RPBE//r2SCAN+rVV10 gives the etch step *GaF + *N + HF(g) + HF(g) → *GaF-F + *N-H + HF(g) (HF splitting its H-F bond over GaF and N, with a second HF as the proton's relay) on GaN(10-10), with one F on each top Ga and one H on each top N (0.99 nm² cell) (remark: not checked against measurements; a higher saddle may lie on the way; a lower path may exist; the molecule first splits at other atoms; the saddle covers only a later part of the step; the saddle covers only part of the step) a transition-state energy relative to the adsorbed products of 1.16 eV.

DFT-r2SCAN predicts that the recoil ejection of ZrF2 from the surface of fluorinated monoclinic ZrO2(001), with 7.5 bridging F per nm² (kick along the outward normal to the group ZrF2 as a whole with ligands that it shared with its neighbours, which has 4 Zr-O and 2 F-Zr bonds to the surface and whose Zr lies 1.14 Å below the highest atom, 1.07 nm² cell at 0 K) has an average Zr-O bond length to the surface before the kick of 2.07 angstrom, an average F-Zr bond length to the surface before the kick of 2.15 angstrom, a mean Zr–F bond distance within the group prior to the kick of 2.12 angstrom, a Σq_Bader of the group before the kick of 1.14 e, a net Bader charge of the kicked zirconium atom prior to recoil of 2.66 e and an average Bader charge on the bonded O neighbours prior to recoil of -1.29 e.